Rb2GeF2Cl4 (space group C2/m, No. 12) by AM05 → average electron effective mass 0.86 m0
GaLuO3 (space group Imma, No. 74) by LAK → average electron effective mass 0.39 m0
BiBa2SbO2Te3 (space group Cm, No. 8) by DFT (LDA) → average electron effective mass 0.24 m0
Zn3Ca3S5Se (space group P3m1, No. 156) by DFT (LDA) → average electron effective mass 0.19 m0
Li2Be2PAs (space group P4mm) by PBEsol+D3 → average electron effective mass 0.29 m0
VNbO5 (space group P21/m, No. 11) by SCAN+rVV10 (remark: doubtful: the cell isn't fully relaxed) → average electron effective mass 1.23 m0
SnGeSiO6 (space group P312, No. 149) by N12 → average electron effective mass 0.28 m0
Pb3SnBa2O6 (space group P1, No. 1) by BEEF-vdW → average electron effective mass 0.89 m0
MgBaO2 (space group P4/nmm, No. 129) by DFT-r2SCAN → average electron effective mass 0.52 m0
AlGa2YN4 (space group I-4, No. 82) by DFT (LDA) → average electron effective mass 0.25 m0
VLi3S2Se2 (space group Cmm2, No. 35) by DFT-PBEsol → average electron effective mass 2.04 m0
BeNa2S2 (space group Ibam, No. 72) by mBEEF (remark: doubtful) → average electron effective mass 0.35 m0
Ba3SrBi2In2S10 (space group Cm) by DFT-r2SCAN → average electron effective mass 0.32 m0
LiLaSrSSe2 (space group Cmcm, No. 63) by DFT-PBEsol → average electron effective mass 0.52 m0
scheelite-type YAsO4 (space group I41/a, No. 88) by AK13 → average electron effective mass 1.18 m0
GaAlCaSe4 (space group Ama2, No. 40) by DFT-HSE06 → average electron effective mass 0.42 m0
Ta2HgO6 (space group Imm2, No. 44) by r2SCAN+rVV10 → average electron effective mass 0.59 m0
ZrSnCl6 (space group R-3, No. 148) by TASK → average electron effective mass 0.73 m0
ordered Mg0.25Cd0.25Hg0.5S (space group Cm, No. 8) by DFT-r2SCAN → average electron effective mass 0.11 m0
Cd3BeS2Te2 (space group Fmm2, No. 42) by DFT-r2SCAN → average electron effective mass 0.17 m0
YBaNO (space group P4/mmm, No. 123) by DFT-r2SCAN → average electron effective mass 0.30 m0
Ag2RbFrTeSe (space group C2/m, No. 12) by DFT-r2SCAN → average electron effective mass 0.10 m0
SrPtWO6 (space group P312) by MN15-L → average electron effective mass 2.25 m0
CaMoN2 (space group P63/mmc) by DFT-HSE06 → average electron effective mass 0.41 m0
InLuSi2O7 (space group C2, No. 5) by MGGAC → average electron effective mass 0.46 m0
GaPdZrLi (space group F-43m, No. 216) by WC → average electron effective mass 1.07 m0
BiHAt2 (space group P63/mmc, No. 194) by r2SCAN+D3(BJ) → average electron effective mass 0.22 m0
Mg3SSeTe (space group Imm2, No. 44) by DFT-r2SCAN → average electron effective mass 0.26 m0
Cd2Tl3Cl7 (space group I4/mmm, No. 139) by vdW-DF2 → average electron effective mass 0.53 m0
PbMgLi2Se3S (space group P1, No. 1) by DFT-r2SCAN (remark: doubtful) → average electron effective mass 0.37 m0
RaLi4Sb2 (space group R-3m, No. 166) by LDA+SOC (remark: doubtful: the gap is so narrow that the bands may be inverted) → average electron effective mass 0.33 m0
GeSb4STe6 (space group P-3m1, No. 164) by TASK → average electron effective mass 0.14 m0